Calculated properties

LaPdZnAl2 (space group Imm2) | DFT (r2SCAN) | CIELAB lightness L* 79 | CIELAB red-green coordinate a* 3 | yellowness (b*) 2 | colour coordinate C* (CIELAB) 4
NaAgZn2Br6 (space group C2/c) | r²SCAN+rVV10 | electron DOS effective mass 0.31 m0 | conduction band effective density of states Nc at 300 K 4.3e+18 per cm³ | energy distance from the lowest conduction band to the next 1.23 eV | hole mass 3.6 m0 | hole DOS mass mdh 4.5 m0 | 300 K effective density of valence-band states NV 2.4e+20 per cm³
MoMn2Ir (space group Imm2) | DFT (r2SCAN) | magnetic moment per atom 0.00 μB per atom
Co3InSn2 (space group P6/mmm) | DFT (r2SCAN) | bulk modulus K 110 GPa
ClO3PuTi (space group C2/m, No. 12) | hybrid DFT (HSE06) | computed minimum direct band gap 2.54 eV
FeNiPd6 (space group P4/mmm, No. 123) | DFT (r2SCAN) | shortest Fe–Pd bond length 2.71 angstrom | shortest Pd–Pd bond length 2.71 angstrom | shortest Ni–Pd bond length 2.73 angstrom
HgOSeTl4 (space group P21/m, No. 11) | r²SCAN+rVV10 | principal EFG component Vzz at the O site 1.35 ×10²¹ V/m² | asymmetry parameter of the electric field gradient at O 0.96 | unsigned quadrupole coupling constant (QCC) of O 0.833 MHz | highest pure quadrupole resonance frequency of oxygen 0.222 MHz | principal EFG component Vzz at the Se site 3.35 ×10²¹ V/m² | asymmetry parameter of the electric field gradient at Se 0.79
Co9MnV2 (space group P4/mmm, No. 123) | DFT (r2SCAN) | shortest V–Co bond length 2.48 angstrom | shortest Co–Co bond length 2.49 angstrom | shortest Mn–Co bond length 2.50 angstrom
Al8Ca3Pd3 (space group C2/m, No. 12) | DFT (r2SCAN) | single-crystal elastic constant C46 -6.7 GPa
scandium tellurate (space group P321, No. 150) | DFT (r2SCAN) | hole effective mass mh* in the (001) plane 10 m0 | effective mass of holes in the c direction 12 m0
Al3Pt2Sr (space group C2/m, No. 12) | DFT (r2SCAN) | electronic density of states at the Fermi level N(EF) 0.32 per eV per atom
Ag15Ba2Ga2 (space group R-3m, No. 166) | DFT (r2SCAN) | CIELAB lightness L* 88 | CIELAB red-green coordinate a* 1 | yellowness (b*) 6 | colour coordinate C* (CIELAB) 6
CuSi3Y2 (space group P6/mmm, No. 191) | DFT (r2SCAN) | ρλ product along the least favorable axis 30.7 ×10⁻¹⁶ Ω m²
BaO8SeV2 (space group Pnma, No. 62) | DFT (r2SCAN) | avg. Bader charge (Ba) 1.71 e | avg. Bader charge (V) 2.30 e | avg. Bader charge (Se) 2.06 e | avg. Bader charge (O) -1.05 e
As2Ca5Sb2 (space group Cmce, No. 64) | r²SCAN+rVV10 shifted to the HSE06 gap | refractive index for 589 nm light polarised parallel to the a-axis 3.56 | index of refraction for b-polarized light (589 nm) 3.63 | nc(589 nm) 3.78
C12H10CuN12 (space group P-1) | r²SCAN+rVV10 | magnetic moment per atom 0.03 μB per atom
CoGd4I5 (space group P-1, No. 2) | r²SCAN+rVV10 | avg. Bader charge (Gd) 1.42 e | avg. Bader charge (Co) -2.14 e | avg. Bader charge (I) -0.71 e
Cs2AgCuCl4 (space group Fddd) | r²SCAN+rVV10 | computed minimum direct band gap 2.26 eV
CdCl6Ir (space group C2, No. 5) | r²SCAN+rVV10 | slope of ln(magnetic moment) vs. ln(volume) 0.06 | bulk modulus 19.1 GPa
Y2MoO6 (space group I41/acd) | hybrid DFT (HSE06) | computed electronic band gap 3.68 eV
In2Ni2Y (space group P4/nmm, No. 129) | DFT (r2SCAN) | principal EFG component Vzz at the Y site 1.38 ×10²¹ V/m² | asymmetry parameter of the electric field gradient at Y 0.00
CuMg2Pt3 (space group Cmmm, No. 65) | DFT (r2SCAN) | single-crystal elastic constant C11 232 GPa | single-crystal elastic constant C12 127 GPa | single-crystal elastic constant C13 136 GPa | single-crystal elastic constant C22 241 GPa | single-crystal elastic constant C23 130 GPa | single-crystal elastic constant C33 191 GPa
C12H4Cl4O2 (space group P-1, No. 2) | r²SCAN+rVV10 | Cl 3p electron count per atom (filled states) 5.0 | DOS-weighted average of E − E_VBM over occupied Cl 3p states -3.18 eV
C12H15BN2 (space group P21/m, No. 11) | hybrid DFT (HSE06) | computed electronic band gap 3.99 eV
AlPd8 (space group I4/mmm, No. 139) | DFT (r2SCAN) | average Bader volume per Pd atom 15.7 Å³ | average Bader volume per Al atom 6.6 Å³
BaPtCuSb2 (space group P4/nmm) | DFT (r2SCAN) | modulus of rigidity (G) 32.7 GPa | elastic modulus (E) 85.8 GPa | Poisson ratio 0.31 | calculated density 8.81 g/cc | bulk modulus 76.5 GPa | universal anisotropy index (5G_V/GR + KV/KR − 6) 0.02
F8HgLi2Pb (space group C2/m, No. 12) | r²SCAN + spin-orbit coupling | hole-band spin splitting 0.00 meV | k-linear spin-splitting coefficient of the valence band 0.00 eV Å | magnitude of the conduction-band spin splitting 0.00 meV | conduction-band spin-splitting coefficient α 0.00 eV Å
AtGdPo (space group Pmmn, No. 59) | r²SCAN+rVV10 | magnetic moment per atom 0.00 μB per atom
beta-B4Dy2O9 | r²SCAN shifted to the HSE06 gap (remark: 4f levels left out) | threshold energy for direct absorption of 1 per micrometer 7.63 eV | computed excess of the optical onset over the energy gap 0.11 eV | threshold energy for direct absorption of 10 per micrometer 8.39 eV | optical absorption coefficient for vertical transitions at a wavelength of 589 nm 0.00 per μm | limiting efficiency of a 0.5-micrometre-thick solar cell based on the direct absorption spectrum 0.0 %
SrGaSi (space group P63/mmc) | DFT (r2SCAN) | average volume per atom 23.9 Å3/atom
CrAl5 (space group R-3c) | DFT (r2SCAN) | shortest Cr–Al bond length 2.70 angstrom | shortest Al–Al bond length 2.71 angstrom
Al6IrSr (space group P4/mmm, No. 123) | DFT (r2SCAN) | avg. Bader charge (Sr) 1.29 e | avg. Bader charge (Ir) -4.50 e | avg. Bader charge (Al) 0.53 e